Computed values

Task: estimate the PBEsol result for ordered In0.25Al0.75P0.5Sb0.25As0.25 (Cm, #8).
Answer: E_form -0.32 eV/atom

Task: estimate the r2SCAN result for a neutral Co vacancy (site 1 of 3) in VCo7 (P-6m2) (24-atom cell, V-rich) (remark: doubtful).
Answer: energy of formation 2.05 eV

Q: What does MACE-MPA-0 (machine-learned potential) give for an As_Si center in Ti3SiO (Cmcm, #63) (1 out of 6)?
A: The substitutional energy is -0.20 eV.

Q: What does r2SCAN+D3(BJ) give for the (1 1 0) surface plane of V5Al4 (I4/mmm, #139) (6.1 Å thick film)?
A: The calculated band gap is 0.00 eV.

Task: estimate the r2SCAN result for the (0 0 1) surface plane of AuAg (Pmma, #51) (5.0 Å thick film) (remark: doubtful).
Answer: WF 4.91 eV

Task: estimate the LDA result for HfZrTi2S4Se4 (C2/m).
Answer: density of states within about 0.4 eV of the Fermi energy 0.340 states/eV per atom

Q: What does r2SCAN+D3(BJ)-ATM give for Cs8Al8AsTe15 (P1, #1)?
A: The largest atomic spin magnetic moment is 0.406 μB.

Q: What does LDA give for the (100) surface of HgZn4S3Se2 (Imm2) (3.9 Å film)?
A: The surface energy σ is 0.45 J/m2.

Task: estimate the rVV10 result for a two-dimensional crystal of SnH2F2 (P2_1, #4) (layer count 1).
Answer: cleaving energy 0.17 J/m2

Task: estimate the r2SCAN result for a neutral Ni_Cu center in Ni3CuO (Pm-3m, #221) (periodic cell with 40 atoms) (remark: doubtful).
Answer: total spin moment per cell 4.918 μB

Task: estimate the HSE06 result for the (11-20) surface plane of Al2B3P4As (R3m, #160) (3.5 Å thick film).
Answer: valence band maximum below the vacuum level 5.81 eV

Q: What does PBEsol give for a neutral V_Nb center in YNbN2 (Pnma, #62) (32 atoms per supercell, pure elements as reference)?
A: The energy of formation is 3.89 eV.

Q: What does HISS give for the (1 1 0) surface plane of ordered GaP0.5Sb0.5 (I-42d, #122) (4.1 Å thick film)?
A: The calculated direct gap Eg,dir is 2.538 eV.

Q: What does PBEsol give for Ti3VC2N2 (Cm)?
A: The density of states within about 0.2 eV of the Fermi energy is 0.411 states/eV per atom, the Hill shear modulus is 206.1 GPa, the polycrystalline Young's modulus (Hill) is 501.0 GPa, the Voigt-Reuss-Hill Poisson ratio ν_VRH is 0.216, the longitudinal acoustic velocity (polycrystalline average) is 10.18 km s⁻¹ and the aggregate shear-wave velocity VS is 6.127 km s⁻¹.

Q: What does MACE-MPA-0 (machine-learned potential) give for a Sb_Bi center in KLi6BiO6 (R-3m, #166) (1 out of 4)?
A: The substitutional energy is -2.23 eV.

Q: What does vdW-DF2 give for the (110) surface of Mg4Cu5Zn (P4/mmm) (8.7 Å film)?
A: The WF is 3.49 eV.

Task: estimate the r2SCAN result for an In_Bi center (next to 8 Bi and 4 Sr) in ordered Sr0.5Ca0.5Bi3 (P4/mmm, #123) (1 out of 24) (remark: doubtful).
Answer: substitutional energy -0.07 eV

Q: What does PBEsol give for the (0 1 0) surface plane of Y6CuSe3S2 (C2/m, #12) (11.9 Å thick film)?
A: The WF is 2.76 eV.

Task: estimate the r2SCAN+SOC result for AgAl (P4/mmm).
Answer: density of states within about 0.2 eV of the Fermi energy 0.323 states/eV per atom

Q: What does HSE06 give for the (1 0 1) surface plane of LaSc5Zn4 (P4/mmm, #123) (6.5 Å thick film)?
A: The density of states within about 0.2 eV of the Fermi energy is 0.771 states/eV per atom.

Q: What does PBEsol give for Mn substituting for Co (next to 4 Co and 4 Ir) in IrCo2Ga (F-43m) (1 in 16)?
A: The lattice constant a is 5.813 Å, the average distance from the dopant site to its 8 nearest neighbors is 2.535 Å and the relative change in volume per atom is 0.356 %.

Q: What does r2SCAN give for a neutral V_Ti center in TiAlN (I-4m2, #119) (periodic cell with 30 atoms) (remark: doubtful: the average over energy may be far from the value at the Fermi level itself, and can even change the other way)?
A: The density of states within about 0.4 eV of the Fermi energy is 0.478 states/eV per atom.

Q: What does OFR2 give for AuHf (P4/nmm, #129) (remark: doubtful: it includes the strain energy of another functional's geometry)?
A: The E_form is -0.58 eV/atom.

Task: estimate the PET-MAD-S 1.6 (machine-learned potential) result for Y2Pt2In (P4/mbm).
Answer: volume per atom 22.1 A^3/atom

Q: What does r2SCAN give for a neutral O vacancy in SrMgIrO6 (P312) (27-atom cell)?
A: The density of states within about 0.4 eV of the Fermi energy is 0.630 states/eV per atom.

Task: estimate the MACE-MPA-0 (machine-learned potential) result for the (100) surface of Ni4Cu3 (I4/mmm) (3.7 Å film).
Answer: surface energy σ 2.01 J/m2

Q: What does TM give for LaHfP2 (R-3m, #166)?
A: The density of states within about 0.4 eV of the Fermi energy is 0.356 states/eV per atom.

Task: estimate the r2SCAN+SOC result for Pt3Pd (P6_3/mmc, #194).
Answer: density of states within about 0.2 eV of the Fermi energy 1.574 states/eV per atom

Task: estimate the rMS-RPBEl result for Ta2Ag (P-1, #2).
Answer: density of states within about 0.4 eV of the Fermi energy 0.792 states/eV per atom

Task: estimate the SevenNet-0 (machine-learned potential) result for ordered In0.75Al0.25P0.5As0.5 (Fmm2, #42).
Answer: Debye temperature derived from elastic moduli 258.2 K

Task: estimate the r2SCAN result for a neutral Te_Se center in a sheet of ordered WSe0.5Te1.5 (36 atoms per supercell, pure elements as reference).
Answer: energy of formation 0.69 eV

Task: estimate the LDA result for PtGeTe (P213).
Answer: calculated band gap 0.15 eV